Computed values

| Crystal | Space group | System | Method | Result |
|---|---|---|---|---|
| KReP2 | No. 194 | - | r2SCAN+rVV10 with independent particles and G0W0's gap | electronic permittivity by independent particles 12.76; spread of the onset of absorption between polarisations 1.28 eV; limiting solar efficiency of a film 500 nm thick 29.7 %; absorption coefficient at 1064 nm 3.10 per μm |
| InGa2Se3 | No. 12 | - | r2SCAN+rVV10 with independent particles and HSE06's gap | electronic permittivity by independent particles 7.26; spread of the onset of absorption between polarisations 0.97 eV; limiting solar efficiency of a film 500 nm thick 18.5 %; absorption coefficient at 589 nm 0.98 per μm |
| NaNbTe2 | No. 160 | - | r2SCAN+rVV10 with independent particles and G0W0's gap | electronic permittivity by independent particles 13.45; spread of the onset of absorption between polarisations 0.44 eV |
| K3NbS4 | No. 217 | - | r2SCAN with independent particles and HSE06's gap | electronic permittivity by independent particles 4.28; Abbe number 9.9; spread of the onset of absorption between polarisations 0.00 eV; limiting solar efficiency of a film 500 nm thick 3.2 %; absorption coefficient at 589 nm 0.00 per μm |
| K2LiAs | No. 63 | - | r2SCAN+rVV10 with independent particles and r2SCAN+rVV10's gap | electronic permittivity by independent particles 6.15; spread of the onset of absorption between polarisations 0.07 eV |
| BaSnH | P21/m | gap: G0W0, wavelength: 1064, thickness: 500 | r2SCAN with independent particles and G0W0's gap | electronic permittivity by independent particles 12.09 |
| Cs2Ni3S4 | No. 69 | - | r2SCAN+rVV10 with independent particles and HSE06's gap | electronic permittivity by independent particles 5.67; spread of the onset of absorption between polarisations 0.66 eV; limiting solar efficiency of a film 500 nm thick 5.6 %; absorption coefficient at 589 nm 0.00 per μm |
| NaCu3O2 | No. 72 | - | an independent-particle absorption spectrum (r2SCAN, shifted to HSE06's gap) | electronic permittivity by independent particles 5.59; long-wave birefringence by independent particles 0.156; long-wave refractive index by independent particles 2.36; spread of the onset of absorption between polarisations 0.40 eV; calculated height of the onset of absorption above the band gap 0.14 eV |
| TmAg2AsS4 | P2 | gap: HSE06, wavelength: 589, thickness: 500 | PBE with independent particles and HSE06's gap | electronic permittivity by independent particles 9.66 |
| NaBaPdH3 | P63/mmc | - | r2SCAN with independent particles and r2SCAN's gap | electronic permittivity by independent particles 5.79; spread of the onset of absorption between polarisations 0.32 eV |
| lithium borocarbide (LiBC) | No. 194 | - | r2SCAN+rVV10 with independent particles and HSE06's gap | electronic permittivity by independent particles 9.40; spread of the onset of absorption between polarisations 0.00 eV; limiting solar efficiency of a film 500 nm thick 18.7 %; absorption coefficient at 589 nm 45.40 per μm |
| silicon dibromide (SiBr2) | No. 62 | gap: HSE06, wavelength: 282, thickness: 500 | r2SCAN with independent particles and HSE06's gap | electronic permittivity by independent particles 3.85 |